Simulation summary

Formula & Symmetry & System & Method & Remark & Result \\
\hline
La$_{2}$Zr$_{2}$O$_{7}$ & C2/m & - & HSE06 & - & computed direct band gap 5.665 eV \\
NaAgBaFeV2O8 & P3m1 & +2% biaxial strain in the (0001) plane, other dimensions held & PBEsol & doubtful: a missing or small moment may come from starting with too little spin, or none & computed direct band gap 0.872 eV \\
SnAt$_{2}$ & P6$_{3}$mc & - & HSE06 & - & computed direct band gap 1.561 eV \\
SnGe$_{3}$S$_{2}$TeSe & Cm & at 0.5 gigapascals & LDA & doubtful: the gap is so narrow that the bands may be crossed or inverted & computed direct band gap 0.204 eV \\
Hf$_{3}$Ti$_{3}$S$_{2}$Se$_{10}$ & Cm & - & HSE06+D3(BJ) & - & computed direct band gap 0.572 eV \\
YbZn$_{2}$P$_{2}$ & P-3m1 & - & HSE06 & doubtful & computed direct band gap 1.523 eV \\
trigonal Al2LuYO6 & P-3m1 & +2% uniaxial strain along [1-100], other dimensions held & HSE06 & - & computed direct band gap 5.558 eV \\
CsRbMgPb & Ama2 & - & HSE06 & - & computed direct band gap 0.371 eV \\
C7H3IN4 & P21 & at 1.5 GPa & HISS & - & computed direct band gap 3.843 eV; hole conductivity effective mass (directional harmonic mean) 1.361 mₑ \\
HP1-SiS2 & P21/c & +1.2% shear strain between [010] and [100] & GW (G0W0@r²SCAN) & - & computed direct band gap 5.265 eV \\
C54 RuAl$_{2}$ & - & (001)-plane biaxial strain: -1% & HSE06 & - & computed direct band gap 1.766 eV; energy relative to the unstrained structure 3.419 meV atom⁻¹; ⟨σ$_{∥}$⟩ (tension positive) -4.111 GPa \\
ordered Sr$_{0.5}$Ca$_{0.5}$Se$_{2}$ & P4/nbm & - & GW (G0W0@r²SCAN) & - & computed direct band gap 2.722 eV; median optical transition energy 6.651 eV \\
In3Ga2BN6 & P3m1 & - & HSE06 & - & computed direct band gap 0.862 eV \\
CClN & Imm2 & - & HSE06+D3 & - & computed direct band gap 7.289 eV; hole conductivity effective mass (directional harmonic mean) 1.656 mₑ \\
CH$_{4}$N$_{2}$O & Pnma & - & HSE06+D3 & - & computed direct band gap 6.897 eV \\
GeBr$_{4}$ & C2/c & at 8 gigapascals & QSGW & - & computed direct band gap 5.400 eV \\